## ordered Hf0.5Zr0.5O2 (No. 7), nitrogen–strontium defect pair (N_{O}–Sr_{Hf}), alloy with ordered site occupancies, energetically preferred defect structure taken separately for each charge
r²SCAN results
remark: not checked against measurements
(1+/0) thermodynamic transition level above the valence band edge: 1.27 eV
pressure coefficient of the (+1/0) transition level relative to the valence band maximum: 10 meV/GPa
shift per unit pressure of the (+1/0) trap depth measured from the conduction band edge, E_C − E_T: 3 meV/GPa

## wurtzite aluminium nitride, boron–zirconium defect pair (B_{Al}–Zr_{Al}), charge -1, spin 1, about Cs symmetry, nucleus: Zr with 5 N at 2.13 to 2.60 Å, part of the defect and with the most spin
r²SCAN on HSE06 geometries results
remark: hardly checked against measurements for such a metal; sensitive to the k-mesh; much of the isotropic part may be the PAW potential's error; the isotropic part is numerically unsure by about 3 MHz; the orbital term is left out, and may be large; the isotropic part lacks core polarization; in a test radical the isotropic part was over 25% off the all-electron value
isotropic ⁹¹Zr HFCC: -10.5 MHz